With r2SCAN+rVV10, we obtain for the reaction O-H* + Ta(NtBu)(NMe2)3 → O-Ta(NtBu)(NMe2)2* + HNMe2 (first ligand exchange) on SiO2(101) (α-cristobalite, 4.9 single silanols/nm²) (simulation cell of area 1.63 nm²) a highest occupied level of the slab (before the step, relative to vacuum) of -8.31 eV, a lowest unoccupied level of the slab (before the step, relative to vacuum) of -1.60 eV and a change in the cell's outward dipole (at the transition state, from the surface before the step) of 0.75 e Å.